{"compound": "VMnSi4 (vanadium manganese silicide)", "space_group": "P4/mmm", "method": "DFT (PBE)", "shear modulus [GPa]": 135, "Young's modulus [GPa]": 324}
{"compound": "Bi4O5Se", "space_group": "P2/c", "system": "compare: mixture", "method": "PBE against the same mixture", "energy in PBE above the mixture of its competing phases [meV per atom]": 29}
{"compound": "VO", "space_group": "Fm-3m", "method": "PBE+U", "net magnetic moment [μB/atom]": 0.0}
{"compound": "Ba2(SeO3)(SeO4)", "space_group": "P21/m", "method": "r²SCANh", "net magnetic moment [μB/atom]": 0.0}
{"compound": "NiMn2S3 (nickel manganese sulfide)", "space_group": "P63/mcm", "method": "r²SCAN+rVV10", "formation energy [eV/atom]": -0.8}
{"compound": "K2Ge4Se4S5", "space_group": "P1", "method": "r2SCAN meta-GGA", "volume [Å³/atom]": 27}
{"compound": "CaMg4ZnP4", "space_group": "P3m1", "method": "an optimally tuned hybrid (PBE-based, with a spin-orbit correction)", "calculated excess of the least direct gap over the band gap, by the optimally tuned hybrid [eV]": 0.46}
{"compound": "Na3InO3 (sodium indium oxide)", "space_group": "P-1", "method": "DFT (PBE)", "net magnetic moment [μB/atom]": 0.0}
{"compound": "BaZnGe (barium zinc germanide)", "space_group": "Pnma", "method": "r2SCAN meta-GGA", "net magnetic moment [μB/atom]": 0.0}
{"compound": "KHTeO4", "space_group": "C2/c", "method": "r2SCAN meta-GGA", "bulk modulus [GPa]": 58}
{"compound": "MnCr2NbO8", "space_group": "Imm2", "method": "r²SCAN+U", "net magnetic moment [μB/atom]": 0.7}
{"compound": "MgNi3O4 (magnesium nickel oxide)", "space_group": "Pm-3m", "method": "r²SCAN+U", "density [g/cm³]": 5.99, "energy above competing phases [meV/atom]": -6}